DFT results

Calculations on a neutral vacant Ni site (next to 12 Ni) in Ni4Zn [#166] (35-atom cell) with r²SCAN yield a D(E) averaged from about 0.4 eV below to about 0.4 eV above EF of 0.981 states/eV per atom, a near-EF spin polarization of -61.58 %, a total magnetization of the cell of 16.47 Bohr magnetons and a largest atomic spin magnetic moment of 0.805 Bohr magnetons.
Calculations on CoPt2Rh12 [#87] with HSE12s yield a D(E) averaged from about 0.4 eV below to about 0.4 eV above EF of 0.559 states/eV per atom, a near-EF spin polarization of -63.07 % and a largest atomic spin magnetic moment of 2.496 Bohr magnetons.
Calculations on In3PSb2 [#164] with PBEsol yield a D(E) averaged from about 0.4 eV below to about 0.4 eV above EF of 0.477 states/eV per atom.
Calculations on a neutral Pd interstitial in LuPd2Si2 [I4/mmm] (25-atom cell) with r2SCAN+SOC yield a D(E) averaged from about 0.4 eV below to about 0.4 eV above EF of 0.418 states/eV per atom.
With LDA, we obtain for a (110) slab of Ga [#63] (7.9 Å film) a D(E) averaged from about 0.4 eV below to about 0.4 eV above EF of 0.348 states/eV per atom.
Calculations on a neutral H interstitial defect in Nb5B2As [#69] (32-atom cell) with PBEsol yield a D(E) averaged from about 0.4 eV below to about 0.4 eV above EF of 0.321 states/eV per atom.
With r2SCAN+SOC, we obtain for a Zr substitutional on Sc in YScAl4 [#216] (1 in 8) a D(E) averaged from about 0.4 eV below to about 0.4 eV above EF of 0.492 states/eV per atom.
With HSE06, we obtain for a Bi substitutional on Al (site 1 of 2) in D022 TaAl3 (1 in 27) a D(E) averaged from about 0.4 eV below to about 0.4 eV above EF of 0.192 states/eV per atom.
With HSE12s, we obtain for a Ga substitutional on In (6-fold site) in LaPdIn4 [#11] (1 in 16) a D(E) averaged from about 0.4 eV below to about 0.4 eV above EF of 0.307 states/eV per atom.
With HSE06, we obtain for Zr5Co2Ga [#140] a D(E) averaged from about 0.4 eV below to about 0.4 eV above EF of 0.643 states/eV per atom.
With LDA, we obtain for Pb substituting for In (site 2 of 2) in IrIn8O8 [I4/mmm] (1 in 16) a D(E) averaged from about 0.4 eV below to about 0.4 eV above EF of 0.268 states/eV per atom, a total magnetization of the cell of 0.001 Bohr magnetons and a largest atomic spin magnetic moment of 0.000 Bohr magnetons.
Calculations on a La substitutional on Ba in BaPtBi3 [#1] (1 in 6) with r2SCAN+SOC yield a D(E) averaged from about 0.4 eV below to about 0.4 eV above EF of 0.495 states/eV per atom.
With LAK, we obtain for a neutral vacant Ir site (next to 2 In and 10 Ir) in Ir7In [#225] (32-atom cell) a D(E) averaged from about 0.4 eV below to about 0.4 eV above EF of 0.733 states/eV per atom.
Calculations on Sn substituting for Bi in Cu3BiSe4 [I-42m] (1 in 4) with PBEsol yield a D(E) averaged from about 0.4 eV below to about 0.4 eV above EF of 0.519 states/eV per atom.
Calculations on a neutral Hf vacancy (site 4 of 4) in Hf4Zr2C3N3 [Pmm2] (24-atom cell) with r2SCAN+SOC yield a D(E) averaged from about 0.4 eV below to about 0.4 eV above EF of 0.137 states/eV per atom.
Calculations on substitutional Co in diamond cubic Sn (1 in 32) with PBEsol (remark: doubtful) yield a D(E) averaged from about 0.4 eV below to about 0.4 eV above EF of 0.279 states/eV per atom, a near-EF spin polarization of -0.13 % and a total magnetization of the cell of 1.56 Bohr magnetons.
Calculations on a neutral H interstitial defect in ZrRh5P [#123] (28-atom cell) with HSE06 yield a D(E) averaged from about 0.4 eV below to about 0.4 eV above EF of 0.467 states/eV per atom.
With PBEsol, we obtain for Mg4IrRhGe2 [P-6m2] (remark: doubtful) a D(E) averaged from about 0.4 eV below to about 0.4 eV above EF of 0.280 states/eV per atom.
Calculations on 1T-TiSe2 [#164] with HSE06+D3(BJ) yield a D(E) averaged from about 0.4 eV below to about 0.4 eV above EF of 0.166 states/eV per atom.
With PBEsol, we obtain for pyrite-type LiO2 a D(E) averaged from about 0.4 eV below to about 0.4 eV above EF of 1.200 states/eV per atom.
With r²SCAN, we obtain for a Cd substitutional on Mo in beta-MoGe2 (1 in 9) a D(E) averaged from about 0.4 eV below to about 0.4 eV above EF of 0.252 states/eV per atom.
Calculations on a neutral vacant B site in NbBSe [#166] (24-atom cell) with LDA yield a D(E) averaged from about 0.4 eV below to about 0.4 eV above EF of 0.310 states/eV per atom.
With PBEsol, we obtain for Hf substituting for Zr (site 2 of 2) in Zr2Ta2WC5 [Cm] (1 in 6) a D(E) averaged from about 0.4 eV below to about 0.4 eV above EF of 0.296 states/eV per atom.
With optB88-vdW, we obtain for an Au substitutional on Pt (site 2 of 2) in RhPt4Pd7 [#164] (25% Au) a D(E) averaged from about 0.4 eV below to about 0.4 eV above EF of 1.537 states/eV per atom.